ordered Sn₀.₅Ge₀.₅ [Imm2], (010) plane strained biaxially by +2%, remaining dimensions unchanged
functional: PBE
energy relative to the unstrained cell: 7.292 meV/atom
mean in-plane stress, positive in tension: 1.840 GPa

ordered Ge₀.₂₅Si₀.₇₅O₂ [Cmmm], (001) in-plane biaxial strain of -0.5%
functional: rigid-ion Morse (force field)
energy relative to the unstrained cell: 0.580 meV/atom
mean in-plane stress, positive in tension: -2.203 GPa

Co₂Cu₃ intermetallic [R3̄m], (0001) in-plane biaxial strain of -3%
functional: EAM (force field)
energy relative to the unstrained cell: 22.66 meV/atom
mean in-plane stress, positive in tension: -11.48 GPa

CuAu-ordered In₀.₅Ga₀.₅Sb, (001) plane strained biaxially by +2%, remaining dimensions unchanged
functional: PBEsol
energy relative to the unstrained cell: 7.485 meV/atom
mean in-plane stress, positive in tension: 1.880 GPa

HfSeO, 2D form, both in-plane lattice constants changed by +1%
functional: CHGNet 0.3.0+D3(BJ) (machine-learned potential)
energy relative to the unstrained cell: 2.605 meV/atom
mean in-plane stress, positive in tension: 1.155 N/m

NiAg11Sn3Sb [Pm], -1% biaxial strain in the (100) plane
functional: MACE-MPA-0 (machine-learned potential)
energy relative to the unstrained cell: 0.828 meV/atom
mean in-plane stress, positive in tension: -0.704 GPa

calcium yttrium chromium oxide CaY₂CrO₆ [R3̄], (0001) in-plane biaxial strain of -2%
functional: PET-OMat-S (machine-learned potential)
energy relative to the unstrained cell: 10.82 meV/atom
mean in-plane stress, positive in tension: -6.846 GPa

manganese aluminum oxide MnAlO₃ [P1̄], (001) in-plane biaxial strain of -2.4%
functional: MACE-MPA-0 (machine-learned potential)
energy relative to the unstrained cell: 13.52 meV/atom
mean in-plane stress, positive in tension: -9.289 GPa